formula	system	functional	remark	ΔE$_B$(Hf 4f7/2) relative to the substrate line [eV]
F-terminated m-HfO$_2$($\bar{1}$11) (18.3 F nm⁻²)	surface Hf atom (bonded to 3 O and 4 F, and to Cl of the adsorbate; 1.8 Å below the adsorbate-free surface's top heavy atom) beside intact adsorbed HfCl4, areal coverage of 0.76 per square nanometer	PBEsol ΔSCF on r²SCAN+rVV10 geometries	its lab check passed, but had no case like this; the surface is metastable, as it has a lower form; partly dissociated, with a bond stretched by over 18%; a bond of the surface opens; less sure, as electrons probably drifted into a level that the hole pulls down; less sure for a transition metal in a compound	0.90